DFT results

We ran rev-vdW-DF2 on Cl adatom on free-standing monolayer InSe (remark: the same atoms are lower as another defect; such values missed their lab check) and found that its (0/1-) defect level above the top of the valence band is 1.07 eV, its (0/1-) defect level below the bottom of the conduction band is 0.39 eV and its (0/-1) charge transition level relative to the vacuum level is -5.09 eV.

When the gas-phase reaction MoI3 + SiH4 → MoHI2 + SiH3I is calculated with transition-state theory on PBE0-D3(BJ) (remark: not checked against measurements; the saddle lies below the separated products; oxidative addition wasn't searched), the log10 k_eff (s⁻¹) per molecule at 100 Pa co-reactant pressure and 200 °C is -0.9, the log10 k_eff (s⁻¹) per molecule at 100 Pa co-reactant pressure and 300 °C is -0.2 and the log10 k_eff (s⁻¹) per molecule at 100 Pa co-reactant pressure and 400 °C is 0.3.

We ran r²SCAN+rVV10 on an O atom (bonded to H and C, and to Mg of the surface) of intact adsorbed HCOOH on clean MgO(100) slab (adsorbed at an areal density of 0.71/nm²) (remark: at best metastable, as a reacted form is lower) and found that its length of the O–H bond is 0.97 angstrom, its length of the O–C bond is 1.50 angstrom, its O–Mg bond length to the surface is 2.08 angstrom and its z − z(top heavy atom of the adsorbate-free surface) is 2.0 angstrom.

When the reaction O-H* + SiH3(NiPr2) → O-SiH2(NiPr2)* + H2 (first ligand exchange) on OH-functionalized amorphous SiO2 (4.1 groups/nm²) (1.45 nm² supercell) is calculated with HSE06-D3(BJ)//r²SCAN+rVV10 (remark: one patch of a glass that a learned potential made), the lowest unoccupied eigenvalue of the final-state slab (E_vac = 0, any gas-phase product removed) is -1.58 eV.

When a shorted capacitor of wurtzite AlN (0001) between O-ended RuO2(100) electrodes (8 cation planes thick, rutile RuO2 strained to fit the film, single domain, planes counted from the interface that the polarization points away from) is calculated with r²SCAN+rVV10 (remark: not checked against measurements; an electrode reconstructed; an interface reacted), the N(EF) in cation plane 7 is 0.00087 per eV per cation and the N(EF) in cation plane 8 is 0.0053 per eV per cation.

When an isolated pair of neutral B and Si atoms (lowest electronic state found, relative to the separate atoms) is calculated with scalar-relativistic Hartree-Fock (remark: not checked against measurements), the interaction potential at an internuclear distance of 0.3 Å is 800.3 eV, the interaction potential at an internuclear distance of 0.35 Å is 566.2 eV, the interaction potential at an internuclear distance of 0.4 Å is 406.8 eV, the interaction potential at an internuclear distance of 0.45 Å is 297.1 eV, the interaction potential at an internuclear distance of 0.5 Å is 220.8 eV and the interaction potential at an internuclear distance of 0.6 Å is 128.8 eV.

We ran transition-state theory on ωB97M(2)//PBE0-D3(BJ) with Lindemann falloff on the gas-phase reaction cyclo[CH2CH2CH2CH2CH2CH2CHCH] → cyclo[CH2CH2CH2CH2CHCHCHCH] + H2 (remark: the same calculation in ωB97M-V missed its lab check on main-group rates) and found that its log10 of the rate constant in s⁻¹ at 300 °C in 100 Pa of N2 is -12.8.

When the gas-phase reaction e + AlCl2(NH3) → AlCl(NH3) + Cl⁺ + 2e is calculated with PBE0-D3(BJ)//ωB97X-D3(BJ) (remark: not checked against measurements), the thermodynamic energy threshold E_thr at 0 K is 16.77 eV.

When the reaction CH3S* → CH3* + S* at a full inhibitor layer of methanethiol (bound by MeSH → CH3S* + ½ H2; 6.2 per nm²) on TiN (100), bare (1.78 nm² supercell) is calculated with transition-state theory on r²SCAN+rVV10 (remark: this method missed its lab check on layers' densities and losses; the products may lie far above their lowest places), the base-10 logarithm of the reverse rate coefficient in s⁻¹ at 250 °C is 4.4.

When an O vacancy in the interfacial region of orthorhombic Hf0.5Zr0.5O2(100) on amorphous SiO2 (interface 1, depth 1.9 Å into a-SiO2, 2 silicon neighbors) is calculated with HSE06 (remark: one site in one model; shallow levels aren't counted; the defect moves or rebonds away from this site; a nearby site is lower; a lower state of another sort isn't counted), the equilibrium defect charge state for EF at the orthorhombic Hf0.5Zr0.5O2 VBM is 2 e and the stable charge q for EF at the CBM of orthorhombic Hf0.5Zr0.5O2 is 0.00 e.

When an O atom (neighbours Zn at 1.95 Å (which has 3 O), Zn at 2.00 Å (4 O), Zn at 2.02 Å (3 O), Zn at 2.06 Å (4 O); 2.53 Å from the defect) at an O vacancy (charge +1; the missing O was bonded to 1 In and 3 Zn; nearest metals Zn at 1.3 Å, Zn at 1.7 Å, Zn at 2.3 Å, In at 2.6 Å and Zn at 3.3 Å) in amorphous indium-zinc oxide (1:5 In:Zn) is calculated with HSE06 on r²SCAN geometries (remark: not checked against measurements; a learned potential made the glass; it may ionize in a larger cell; this form is never the stable one in HSE06), the isotropic ¹⁷O hyperfine constant a_iso is -74.4 MHz, the smallest-magnitude ¹⁷O A-tensor principal component is -63.1 MHz, the ¹⁷O hyperfine principal value (intermediate in magnitude) is -64.0 MHz and the ¹⁷O hyperfine principal value (largest in magnitude) is -96.1 MHz.

When the ligand transfer F* + Si(CH3)4 → CH3* + SiF(CH3)3, which hands CH3 to a top In atom (originally bonded to 3 O and 3 F) on F-covered bixbyite In2O3(111) with 3.4 F atoms per nm² (1.78 nm² surface cell) is calculated with r²SCAN+rVV10 (remark: not checked against measurements), the energy of adsorption before the reaction step (negative if bound) is -0.39 eV, the reaction energy from the separated reactants to the separated products is 0.39 eV, the E(adsorbed products) − E(separated reactants) is -0.30 eV and the energy to desorb the gaseous product is 0.69 eV.